Computed values

| crystal | space group | case | theory | remark | result |
|---|---|---|---|---|---|
| Co$_5$Ni$_2$Ge$_4$ | P3m1 | platinum dopant on a cobalt site ($\mathrm{Pt_{Co}}$) (next to 7 Co, 6 Ge and 1 Ni), 1-in-15 replacement | AM05 | doubtful | total magnetic moment per cell 9.034 Bohr magnetons |
| MgSnGe$_2$O$_6$ | R3 | two-dimensional structure, N = 2 layers | DFT-HSE06 | doubtful | IP 6.5 eV |
| BaIrNiZn | R3m | (11$\bar{2}$0) facet, 4.3 Å thick film | DFT-r2SCAN | - | avg. NN distance r$_{NN}$ 2.520 Å; z$_{max}$ − z$_{min}$ of the slab's atomic positions 2.611 Å; separation of the closest pair of atoms 2.277 Å |
| rhodium trifluoride | Fd$\bar{3}$m | neutral rhodium vacancy defect ($\mathrm{Vac_{Rh}}$), 32 atoms per supercell | r2SCAN+D3(BJ) | - | total magnetic moment per cell 3 Bohr magnetons; highest spin magnetic moment among all atomic sites 0.593 Bohr magnetons |
| Sc$_3$Cu | Pnma | (010) facet, 4.3 Å thick film | HISS | doubtful | E$_{vac}$ − E$_F$ 3.1 eV |
| Al2PAs | P4/mmm | - | DFT (LDA) | - | density of states within about 0.4 eV of the Fermi energy 0.331 states/eV per atom |
| V$_2$MoGe$_2$ | P4/mbm | - | DFT-r2SCAN | - | bulk modulus B$_0$ 192 GPa |
| In$_3$GaP$_2$As$_2$ | R3m | - | SCAN+rVV10 | - | calculated occupied-unoccupied gap 0.149 eV |